Simulation summary

* In2GaAl3P6 (No. 6), Sn_In defect (site 2 of 2), 1 in 4: r2SCAN meta-GGA lattice constant a 6.928 Å, lattice constant b 3.965 Å, lattice constant c 9.689 Å, mean distance from the doped site to its 4 nearest neighbours 2.561 Å, change in volume per atom 0.343 %
* Sc3SiTe2 (C2/m), (010) surface, 18.0 Å film: DFT-LDA (remark: doubtful: it includes the strain energy of another functional's geometry) surface energy 1.57 J/m2